Computed values

crystal; symmetry; method; result
KSb(PO4)2; R-3; r2SCAN; "Sb NQCC (absolute value) 13.4 MHz; highest zero-field quadrupole resonance frequency of the Sb nuclei 4.03 MHz; electric field gradient Vzz at P -5.76 ×10²¹ V/m²; asymmetry parameter η of the P EFG tensor 0.00"
Au3GaSr2Zn4; P-4m2; r2SCAN; "Ga NQCC (absolute value) 21.8 MHz; highest zero-field quadrupole resonance frequency of the Ga nuclei 10.9 MHz"